DFT results

Calculations on Ca2 La2 Rh3 [R-3m, No. 166] with DFT-r2SCAN yield a magnitude of the La quadrupole coupling constant of 22.9 MHz and a highest La NQR frequency of 4.91 MHz.

Calculations on C24H19NO5S [P1, No. 1] with r2SCAN+rVV10 yield a magnitude of the S quadrupole coupling constant of 26.2 MHz and a highest S NQR frequency of 13.4 MHz.